HSE06 on r2SCAN geometries predicts that an O atom (bonded to 3 Ga; 2.77 Å from the defect) at an O vacancy holding one H (charge -1; as H on metal; the missing O was bonded to 3 Ga; nearest metals Ga at 1.6 Å, Ga at 1.9 Å, Ga at 2.1 Å, Ga at 3.2 Å and Ga at 3.4 Å) in Ga2O3 (amorphous) (remark: such values missed their lab check; a learned potential made the glass; metals trap two of the electrons) has a quadrupole coupling C_Q of ¹⁷O of 6.46 MHz. LC-ωPBE-D3(BJ)/SMD//B3LYP-D4 with no outer waters gives the aqueous conversion of [Hg(NO3)2(H2O)4] (distorted octahedral, singlet, ligand bound by 2 O) to [Hg(NO3)2(H2O)3] (octahedral, singlet, ligand bound by 3 O) (balanced by liquid water; ligand, in any protonation state: nitrate) (remark: not checked against measurements) a standard Gibbs energy change at 25 °C of -12.7 kJ/mol. LC-ωPBE-D3(BJ)/SMD//B3LYP-D4 with no outer waters gives the stepwise complex formation reaction [FeI(H2O)5]²⁺ + I⁻ ⇌ [FeI2(H2O)4]⁺ + H2O in aqueous medium (remark: the same calculation in ωB97M-V/SMD missed its lab check; the method's mean absolute error on like measurements is 10.4 log units) a log10 of the binding constant at 25 °C of 7.3. r2SCAN meta-GGA predicts that an O atom (bonded to 4 Zn; to 5 Zn without the defect; 2.90 Å from the defect) at an O vacancy with one H 2.4 Å away (charge -1; as H on metal; the missing O was bonded to 1 Ga and 3 Zn; the metals nearest to the vacant site are Zn at 1.6 Å, Ga at 1.8 Å, Zn at 2.0 Å, Zn at 2.5 Å and Zn at 3.5 Å) in amorphous Ga-Zn oxide (Ga:Zn = 1:2) (remark: not checked against measurements; a learned potential made the glass; metals trap two of the electrons, and in HSE06 such forms are almost never as stable as charge +1; without the cell's charged background, about 0.2 eV higher per unit of positive charge; with the core hole its sign may differ) has an initial-state O 1s binding-energy shift (relative to its element's mean in the defect-free film) of 0.18 eV and an initial-state O 1s binding-energy shift (relative to the same atom without the defect) of -0.07 eV.